MgO, zirconium incorporated on the magnesium sublattice, charge +1, spin 1/2, about D4h symmetry, nucleus: Mg with 6 O at 2.07 to 2.14 Å, 3.02 Å from the atom with the most spin, mean of 4 alike
functional: HSE06
e²qQ/h for ²⁵Mg: 1.31 MHz
asymmetry parameter of the electric-field-gradient (EFG) tensor: 0.55
∫(ρ↑ − ρ↓) dV over the atom's Voronoi cell: 0.009 electrons
d-projected spin magnetization within the atom's PAW sphere: 0.001 electrons